Simulation summary

crystal & space group & system & method & remark & result \\
\hline
anatase titanium dioxide & - & substitutional Mg impurity at the Ti site (Mg_Ti), 1 in 10 & MACE-MPA-0 (machine-learned potential) & - & energy of substitution 4.2 eV \\
niobium chromium ruthenium nitride (Nb2CrRuN2) & P4mm, no. 99 & (110)-oriented surface, 6.4 Å film & r2SCAN meta-GGA & - & mean nearest-neighbour distance 2.065 Å; film thickness (nucleus to nucleus) 4.586 Å; smallest interatomic separation 1.956 Å \\
barium osmium hydride (Ba2OsH6) & Fm-3m, no. 225 & (111)-oriented surface, 13.8 Å film & OFR2 & - & calculated VBM–CBM gap 1.8 eV \\
ordered NbWS0.5Te3.5 & P3m1, no. 156 & neutral Te self-interstitial (Te_i), 36-atom cell & rVV10 & doubtful: the cell, or its vacuum, may be too small for this result & near-Fermi-level density of states (DOS, window half-width ≈ 0.4 eV) 0.481 states/eV per atom \\
Nb2CrPt9 intermetallic & P4/mmm, no. 123 & neutral Pt vacancy (V_Pt) (site 3 of 4), 24-atom cell & AM05 & - & near-Fermi-level density of states (DOS, window half-width ≈ 0.4 eV) 0.646 states/eV per atom; near-E_F spin polarization 38.97 %; total spin moment m_s of the cell 8.386 Bohr magnetons; maximum site-projected spin moment 3.412 Bohr magnetons \\
potassium zirconium niobium oxide (K3ZrNb2O9) & P-3m1, no. 164 & substitutional Sb impurity at the Nb site (Sb_Nb), 1 in 6 & r2SCAN meta-GGA & - & near-Fermi-level density of states (DOS, window half-width ≈ 0.4 eV) 0.390 states/eV per atom \\
(100) ThCuPO surface & P4/nmm, no. 129 & 7.7 Å film & r2SCAN meta-GGA & - & ionization energy 3.2 eV \\
Pb3S2Br2 & - & (001) film, about 8 Å thick (on the ordered crystal's own axes), with Cl for the outermost Br & r2SCAN meta-GGA & - & ionization energy 5.6 eV \\
VNiGa intermetallic & P63/mmc, no. 194 & (11-20)-oriented surface, 8.2 Å film & HSE03 & - & vacuum work function 5.0 eV \\
CaMnAsH & P4/nmm, no. 129 & - & SevenNet-l3i5 (machine-learned potential) & - & c44 14.66 GPa; isotropic Poisson ratio (VRH) 0.284; longitudinal sound speed in the polycrystalline material 3.783 km/s; speed of sound (shear waves, polycrystal) 2.078 km/s; Debye temperature from elastic constants 268.5 K \\
lanthanum aluminum silicide (La2AlSi) & P21/m, no. 11 & (100)-oriented surface, 17.5 Å film & DFT (PBEsol) & - & E_surf 1.1 J m-2 \\
SrNi2In2 intermetallic & - & (001) film, about 10 Å thick (on the ordered crystal's own axes), with Al for the outermost In & r2SCAN meta-GGA & - & vacuum work function 4.1 eV \\
Mg2Pb3S4Se & R-3m & - & LAK & doubtful: it includes the strain energy of another functional's geometry & formation energy -1.0 eV per atom \\
rubidium strontium tin selenide (Rb2SrSn2Se4) & C2/m, no. 12 & (010)-oriented surface, 6.3 Å film & r2SCAN meta-GGA & - & EA 2.6 eV \\
Al7BSb8 & Imm2, no. 44 & - & r2SCAN meta-GGA & - & hole effective mass m_h* harmonically averaged over directions 0.321 m0; energy of mixing ΔE_mix (reference states: AlSb and BSb, both in space group P42/mnm) 66.26 meV/atom \\
ordered Ta0.75Nb0.25P & Imm2, no. 44 & - & HSE06 hybrid DFT & - & near-Fermi-level density of states (DOS, window half-width ≈ 0.4 eV) 0.131 states/eV per atom \\
calcium platinum bismuth oxide (Ca4PtBiO) & I4mm, no. 107 & substitutional Cl impurity at the O site (Cl_O), 1 in 5 & r2SCAN+D3(BJ) & - & near-Fermi-level density of states (DOS, window half-width ≈ 0.4 eV) 0.316 states/eV per atom \\
WIrCo2 & - & (010) film, about 9 Å thick ({10-10} on the underlying hexagonal axes), with Ru for the outermost Ir & DFT (PBEsol) & - & net magnetic moment μ 0.2 μB per atom \\
barium gadolinium palladium oxide (BaGd2PdO5) & P4/mbm, no. 127 & (101)-oriented surface, 4.4 Å film & DFT (PBEsol) & - & E_surf 1.2 J m-2 \\
NbRhAl2 & P4/mmm & (110) surface, 4.1 Å film & DFT-LDA & - & near-Fermi-level density of states (DOS, window half-width ≈ 0.2 eV) 0.449 states/eV per atom \\
magnesium copper vanadium oxide (MgCuVO4) & Cmcm, no. 63 & - & r2SCAN meta-GGA & - & calculated largest spacing between adjacent energy levels near the Fermi level 1.455 eV; calculated E_gap (HOMO-LUMO) 1.455 eV \\
Sc3PtGa5 intermetallic & P-62m, no. 189 & (10-10)-oriented surface, 22.9 Å film & DFT (PBEsol) & - & vacuum work function 3.8 eV \\
CaIrP & - & (100) film, about 8 Å thick (on the ordered crystal's own axes), with La for the outermost Ca & HISS & - & near-Fermi-level density of states (DOS, window half-width ≈ 0.2 eV) 0.439 states/eV per atom \\
Cs2BrClF2 & I4mm & neutral Cs vacancy (site 1 of 2), 30-atom cell & r2SCAN meta-GGA & - & total spin moment m_s of the cell 1 Bohr magnetons; maximum site-projected spin moment 0.079 Bohr magnetons \\